formula, space group, case, functional, remark, result
bare (111)-oriented rhodium surface, -, "O atom (bonded to Mo) of intact adsorbed MoOCl4, 1.01 nm⁻² coverage", r2SCAN on r2SCAN+rVV10 geometries, "at best metastable, as a reacted form is lower", ground-state Bader charge of O -0.72 e
α-quartz SiO2, P3221, "Ga on Si's site next to Ga on Si's site, in its lowest form at each charge", DD-r2SCAN, the pair may not be bound; not checked against measurements, "(−1/−2) defect level above the top of the valence band 5.32 eV; shift per unit pressure of the (-1/-2) defect level measured from the valence band edge, ET − EV -13 meV/GPa; pressure derivative of the (-1/-2) level depth below the conduction-band minimum 142 meV/GPa"
anatase-type TiO2–HfO2 superlattice with (100) stacking, -, "3 and 1 cation planes in turn, stress-free, space group P21/m, the ideal anatase cell's axes, single domain at 0 K and fixed strain", r2SCAN+rVV10 with PBEsol's Born charges and ε∞, this method missed its lab check, static relative permittivity εr (lowest principal value) 23.9; intermediate principal value of the static permittivity tensor 67.8; highest principal value of the static permittivity tensor 85.1
bixbyite In2O3(111) with a bridging hydroxyl coverage of 3.4 OH/nm², -, "reaction O-Sn(OMe)3* + H2O → O-Sn(OH)(OMe)2* + MeOH (co-reactant's ligand exchange; following O-H* + Sn(OMe)4 → O-Sn(OMe)3* + MeOH; the grafted Sn is bonded to two O of the surface), in-plane supercell area 1.78 nm²", r2SCAN+rVV10, this method missed its lab check on barriers; the barrier may be largely the molecule's release from another site, "activation barrier from the adsorbed state 0.95 eV; ΔE‡ measured from the infinitely separated reactants -0.39 eV; backward barrier from the adsorbed products 0.01 eV; ΔE‡_overall, largest rise from any state to a subsequent one, desorption step included 1.45 eV"
w-aluminium nitride, -, "Pd_Al, total spin moment of 3 μB in the 0 charge state and 2 μB in the -1 charge state", r²SCAN, such values missed their lab check, "Franck–Condon shift dFC in charge state 0, from the geometry of charge state -1 0.53 eV; dimensionless Huang–Rhys coupling constant S for the defect relaxing in charge state 0 from its charge -1 geometry 8.5; effective harmonic phonon energy of the q = 0 potential energy curve in the 0/-1 configuration coordinate diagram 49 meV; Franck–Condon shift dFC in charge state -1, from the geometry of charge state 0 0.55 eV; dimensionless Huang–Rhys coupling constant S for the defect relaxing in charge state -1 from its charge 0 geometry 8.8; effective harmonic phonon energy of the q = -1 potential energy curve in the 0/-1 configuration coordinate diagram 50 meV"
F on O's site in amorphous Ga-Zn oxide (Ga:Zn = 1:5), -, "at an O site originally bonded to Zn at 1.93 Å, Zn at 1.95 Å, Zn at 1.95 Å, Zn at 2.02 Å", HISS, a learned potential made the glass; not checked against measurements; one site in one model, "O vacancy filling energy relative to ½F2 (q = +2 empty, q = +1 filled, EF at the CBM, negative if exothermic) -6.40 eV"
carbon in place of silicon close to where SiO2 meets the polar surfaces of the 4H polytype of SiC, -, "2.1 Å into the amorphous SiO2 from interface 1, the Si face, (0001), of 4H-SiC against SiO2, at a site bonded to 4 O, Fermi level at the VBM of 4H-SiC, against graphite and Si", r²SCAN, one site in one model; includes a wider rearrangement of the stack; not checked against measurements, defect formation energy in charge state 0 6.72 eV
alpha-Al2O3, R-3c, "Hf on Al's site next to Zn on Al's site, charge -1, spin 1/2, about C1 symmetry, nucleus: O with 2 Al at 1.78 to 1.88 Å, 1 Zn at 1.96 Å and 1 Hf at 2.13 Å, 2.13 Å from the atom with the most spin", PBEsol on HSE06 geometries, -, a_iso(¹⁷O) -28.9 MHz; electron–nuclear dipolar coupling constant T for ¹⁷O (A∥ = A_iso + 2T) -3.77 MHz; ¹⁷O nuclear quadrupole coupling e²Qq/h 2.33 MHz; net spin within the atom's Voronoi cell 0.045 electrons
reaction Pt(MeCp)* + O* → Pt(cyclo[C(CH2)CHCHCHCH])* + OH* on Pt(111), -, -, RPBE//rev-vdW-DF2, "the barrier may be too low, as DFT didn't follow the whole path", activation energy Ea (reference: reactants adsorbed separately) 1.19 eV
a-In–Ga–Zn–O with cation ratio In:Ga:Zn = 5:1:6, -, "O atom (bonded to 2 In and 1 Zn; 3.21 Å from the defect) at an O vacancy (charge 0; the missing O was bonded to 4 Zn; nearest metals Zn at 1.5 Å, Zn at 1.6 Å, Zn at 1.7 Å, Zn at 2.9 Å and Zn at 3.2 Å)", LAK on r2SCAN geometries, such values missed their lab check; a learned potential made the glass, C_Q(¹⁷O) 4.03 MHz
molybdenum monocarbide, "P-6m2, hexagonal", Mn_i, RPBE on r2SCAN geometries, not checked against measurements, "dissolution energy of Mn, referenced to bulk Mn 5.73 eV"
O-vacancy defect near the interface of an amorphous Y2O3 film on amorphous SiO2, -, "mixed Si/Y coordination (1 Si, 3 Y), 0.7 Å inside a-Y2O3 from interface 1", HSE, one site in one model; this method missed its lab check, isotropic 29Si hyperfine parameter at the most spin-polarized atom in charge state +1 -459.4 MHz
a-In-Zn-O (cation ratio In:Zn = 1:2), -, "Zn atom (bonded to 5 O at 1.98 to 2.39 Å), melt-quench model no. 7, without defects", LAK on r2SCAN geometries, such values missed their lab check; a learned potential made the glass, C_Q (e²qQ/h) of ⁶⁷Zn 35.7 MHz
a-In-Ga-O (cation ratio In:Ga = 3:1), -, "O atom (bonded to 2 In and 1 Ga; 3.47 Å from the defect) at an O vacancy holding one H (charge -1; as H on metal; the missing O was bonded to 4 In; nearest metals In at 1.7 Å, In at 2.3 Å, In at 2.4 Å, In at 2.7 Å and In at 3.2 Å)", r²SCAN, "not checked against measurements; a learned potential made the glass; it may ionize in a larger cell; metals trap two of the electrons, and in HSE06 such forms are almost never as stable as charge +1; without the cell's charged background, about 0.2 eV higher per unit of positive charge; with the core hole its sign may differ", "initial-state O 1s core-level binding energy shift relative to the O average in the defect-free film -0.30 eV; O 1s binding energy shift in the initial-state approximation, relative to the same atom without the defect 0.01 eV"
a-In–Ga–Zn–O with cation ratio In:Ga:Zn = 1:2:1, -, "O atom (bonded to 1 In, 1 Ga and 1 Zn; 3.28 Å from the defect) at interstitial H (charge -1; as H on metal; nearest metals Ga at 1.6 Å, Zn at 2.1 Å, In at 2.8 Å, Zn at 3.0 Å and Zn at 3.2 Å)", r²SCAN, such values missed their lab check; a learned potential made the glass; usually not the lowest form at this charge, C_Q(¹⁷O) 5.28 MHz; EFG tensor asymmetry 0.18
Co_i in amorphous Zr2Al2O7, -, "q = +1, midgap Fermi level, mean over the most stable site in each supercell", r2SCAN+rVV10 on r2SCAN geometries, not checked against measurements; a learned potential made the glass, dissolution energy relative to bulk Co 0.92 eV; E_sol (ref. free Co atom) -3.97 eV
wurtzite ZnO, P63mc, "Pb on Zn's site, charge +1, spin 1/2, about C3v symmetry, nucleus: Zn with 4 O at 1.96 to 2.02 Å, 5.19 Å from the atom with the most spin", PBEsol on HSE06 geometries, the isotropic part lacks core polarization, ⁶⁷Zn isotropic hyperfine interaction A_iso 1.12 MHz; axial component (A∥ − A_iso)/2 of the ⁶⁷Zn hyperfine tensor 0.29 MHz
Si dangling bond (backed by three O) with added SH near the interface of nitrided SiO2 on Si(001), -, "in the amorphous SiO2, 5.9 Å away from interface 1", HSE, one site in one model; shallow levels aren't counted; a lower structure may be missing, stable charge q for EV ≤ EF ≤ EC of Si 0.00 e
an extra Ir atom in organosilicate glass (SiCOH) with one methyl group to each Si, -, "charge -1, Fermi level at mid-gap, mean over cells' lowest sites", HSE06 on r2SCAN geometries, not checked against measurements; the glass is a bond-switching model, E_sol (ref. free Ir atom) -1.70 eV
H2O2 + AlCl2(AsH2)(H2O) reaction yielding H2O + AlCl2(OAsH2)(H2O) in water, -, "undissociated species, c = 1 mol/L, pure H2O as implicit solvent only", ωB97M-V/C-PCM//B3LYP-D4, checked against only a few measurements, ΔG at 25 °C -381.1 kJ mol⁻¹
monoclinic gallia, -, "Li_Ga, charge -1, spin 1/2, on the Ga site with 4 O at a mean 1.84 Å, about Cs symmetry, nucleus: Ga with 6 O at 1.84 to 2.13 Å, 4.3 Å from the atom with the most spin, mean of 2 alike", PBEsol on HSE06 geometries, -, ⁶⁹Ga quadrupole coupling constant -23.7 MHz; net spin within the atom's Voronoi cell 0.000 electrons
reaction Ru(dmpd)2* + O* → Ru(dmpd)* + CH3C(CH2)CHC(CH3)CH2O* on Ru(0001) precovered with 5.0 O per nm², -, "1.59 nm² cell, dmpd: 2,4-dimethylpentadienyl", harmonic transition-state theory on rev-vdW-DF2, "this method missed its lab check on clean surfaces' barriers; the barrier may be far too high, as the path may not begin at the reactant's lowest pose; the path may rise further; only an estimate, as no saddle converged; may be too fast, as any rise to the separated fragments isn't counted", "log10 of the site-normalized forward rate constant in s⁻¹ at unit coverages, 200 °C 3.0; log10 of the site-normalized forward rate constant in s⁻¹ at unit coverages, 300 °C 5.0; log10 of the site-normalized forward rate constant in s⁻¹ at unit coverages, 400 °C 6.5"
transition state of carbon in-diffusion at the aluminum-terminated NiAl(100) surface, -, "C areal density 1.5 × 10¹⁴ cm⁻², lowest-energy subsurface site no deeper than 2.15 Å ↔ lowest-energy site at 2.15–4.3 Å depth", rev-vdW-DF2, -, h_C above the clean-surface top atomic plane -2.66 Å; nearest-neighbor C–Al distance 1.91 Å; nearest-neighbor C–Ni distance 1.94 Å; net charge on carbon (Bader partitioning) -1.82 e
"hydroxylated monoclinic ZrO2(-111), with 4.5 bridging OH per nm²", -, "C atom (bonded to 3 H and C; one of 3 alike) of intact adsorbed (3-aminopropyl)triethoxysilane, coverage 0.75 per nm²", r2SCAN ΔSCF on r2SCAN+rVV10 geometries, not checked against measurements; a bond of the surface opens, core-level C 1s binding-energy shift (relative to C bonded to 3 H and C in gaseous APTES) -0.32 eV; initial-state part of the C 1s shift (relative to C bonded to 3 H and C in gaseous APTES) 0.97 eV; final-state (screening) part of the C 1s shift (relative to C bonded to 3 H and C in gaseous APTES) -1.29 eV
molybdenum, "Im-3m, cubic", "Ru_Mo, supercell size: 108 sites", r²SCAN, -, partial charge on ruthenium from Bader analysis -0.84 e; shortest Ru-Mo interatomic distance 2.75 Å; off-centre shift of ruthenium relative to its lattice site 0.00 Å; CN(Ru) 8; relaxation volume -1.8 Å^3; mean diagonal elastic dipole component (P11 + P22 + P33)/3 -3.1 eV
"reaction in which HF cleaves the Mo–N bond of MoO2(OH)-NHMoO2OH, a model fragment of an oxidised molybdenum nitride surface, in an aqueous medium", -, "explicit solvation by 3 further H2O, 1 mol dm⁻³ etchant, mechanism in which the metal first coordinates the new ligand", ωB97M-V/SMD//B3LYP-D4, "this method missed its lab check; includes the metal's uptake of water; the metal may hold too few waters; forms with a further bridge, which can be much lower, were left out", "complexation free energy at 25 °C (reactant complex minus separated reactants) -3.7 kJ mol⁻¹; free energy of TS1 (Mo–F formation with H transfer) relative to the isolated reactants at 25 °C 1.9 kJ mol⁻¹; Gibbs free energy of the intermediate (bond intact, new non-water ligand on the metal) relative to the separated reactants at 25 °C -40.2 kJ mol⁻¹; relative free energy of TS2 at 25 °C (Mo-N cleavage, separated reactants taken as zero) -19.5 kJ mol⁻¹; G_rel of the product complex (25 °C, reference: infinitely separated reactants) -90.7 kJ mol⁻¹"
"Si(100)-(2×1), with one H on each dimer atom", -, "Cu atom (in C5H12CuNO; bonded to O and N, and to 2 Si of the surface) of the adsorbed product of the step Si-H* + Cu(dmap)2 → Si-Cu(dmap)* + Hdmap (dmap = 1-dimethylamino-2-propoxo), coverage 0.85 per nm²", r2SCAN ΔSCF on r2SCAN+rVV10 geometries, not checked against measurements; the product may have lower forms; less sure for a transition metal in a compound, core-level Cu 2p3/2 binding-energy shift (relative to Cu bonded to 2 O and 2 C in gaseous Cu(hfac)(vtms)) -2.10 eV; initial-state part of the Cu 2p3/2 shift (relative to Cu bonded to 2 O and 2 C in gaseous Cu(hfac)(vtms)) 0.29 eV; final-state (screening) part of the Cu 2p3/2 shift (relative to Cu bonded to 2 O and 2 C in gaseous Cu(hfac)(vtms)) -2.39 eV
reaction 3 WO2Cl2(g) + 2 CH3CH2I(g) → W(s) + 2 WOCl3(g) + 4 CO(g) + 4 H2(g) + 2 HI(g), -, -, rev-vdW-DF2, "this method missed its lab check, putting depositions too far uphill", reaction energy from total electronic energies 10.44 eV; Gibbs free energy of reaction at 200 °C and 1 bar partial pressure of each gas 4.59 eV; Gibbs free energy of reaction at 300 °C and 1 bar partial pressure of each gas 3.61 eV; Gibbs free energy of reaction at 400 °C and 1 bar partial pressure of each gas 2.63 eV
"Si3N4(0001) (β phase, NH2: 6.0 nm⁻², NH: 6.0 nm⁻²)", -, "C atom (in C9H24N3Zr; bonded to 2 H, N and C; one of 3 alike) of the adsorbed product of the step N-H* + Zr(NEtMe)4 → N-Zr(NEtMe)3* + HNEtMe, 0.67 nm⁻² coverage", r2SCAN ΔSCF on r2SCAN+rVV10 geometries, not checked against measurements; the product may have lower forms, "C 1s binding energy shift relative to the C bonded to 2 H, N and C in Zr(NEtMe)4 vapor -1.35 eV; initial-state part of the C 1s shift (relative to C bonded to 2 H, N and C in gaseous Zr(NEtMe)4) -0.56 eV; final-state (screening) part of the C 1s shift (relative to C bonded to 2 H, N and C in gaseous Zr(NEtMe)4) -0.79 eV"
cleavage of the Si–H bond in the SiH(SiH3)2–H cluster model of silicon by F⁻ in aqueous solution, -, "no further explicit waters, etchant at 1 mol/L, associative path", r2SCAN-D4/SMD//B3LYP-D4, "this method missed its lab check; rough, as its top isn't a saddle; with so few waters the barrier may be far off", Gibbs free energy barrier at 25 °C (largest rise from the reactants or any preceding minimum) 91.7 kJ mol⁻¹; lg(k/s⁻¹) per bond from Eyring theory at 25 °C and c(etchant) = 1 mol/L -3.3
Zn_Ta substitutional defect in amorphous Ta50N32O18, -, site-averaged, PBEsol on r2SCAN geometries, not checked against measurements; a learned potential made the glass; only 2 sites gave a value; sites were chosen for an easy hop of the host's atom, "dopant–vacancy pair binding energy, adjacent Ta vacancy, positive if attractive 0.00 eV; barrier to jump into a neighbouring Ta vacancy 0.85 eV; vacancy-mechanism activation energy referenced to Ta self-diffusion, ΔEm − Eb with Eb positive for attraction -1.12 eV"
a-In–Ga–Zn–O with cation ratio In:Ga:Zn = 1:3:6, -, "O atom (bonded to 1 Ga and 2 Zn; to 1 Ga and 3 Zn without the defect; 2.81 Å from the defect) at an O vacancy holding one H (charge -1; as H on metal; the missing O was bonded to 1 Ga and 3 Zn; nearest metals Zn at 1.7 Å, Ga at 1.8 Å, Zn at 2.1 Å, Zn at 2.1 Å and Ga at 3.4 Å)", HSE06 on r2SCAN geometries, "such values missed their lab check; a learned potential made the glass; it may ionize in a larger cell; metals trap two of the electrons, and in HSE06 such forms are almost never as stable as charge +1", C_Q(¹⁷O) 4.37 MHz